Ni2GeSi (Pmm2), (110) surface, 6.9 Å film; vdW-DF-cx (remark: doubtful: it includes the strain energy of another functional's geometry); surface formation energy: 1.3 J/m^2
InAlN2 (P3m1), (11-20) surface, 8.2 Å film; PBE0@PBE; valence band maximum below the vacuum level: 6.4 eV
Al6SbP2As3(10-10) surface (P31m, #157), film thickness 12.0 Å; PET-OMAD-S+D3(BJ) (machine-learned potential); surface formation energy: 1.1 J/m^2
2H-niobium(IV) selenide; r²SCAN+D3(BJ); lattice parameter along the a axis: 3.460 Å; unit cell dimension c: 12.55 Å; density: 6.405 g/cm^3; mean distance to the closest neighbouring atom: 2.596 Å; mean interlayer spacing ⟨d⟩: 6.274 Å [measured: a = 3.44 Å, density = 6.3 g/cm³ (2H)]